crystal  case  functional  remark  ¹⁷O quadrupolar coupling constant C_Q [MHz]
InGaZnO4 quenched into the amorphous state at 270 K ps⁻¹  O atom (bonded to 1 In, 1 Ga and 2 Zn; to 1 In, 1 Ga and 1 Zn without the defect; 3.72 Å from the defect) at interstitial H (charge +1; as a hydroxyl; nearest metals Ga at 2.4 Å, Zn at 2.4 Å, Zn at 2.6 Å, Zn at 2.9 Å and Zn at 3.2 Å)  LAK on r2SCAN geometries  such values missed their lab check; a learned potential made the glass  -1.83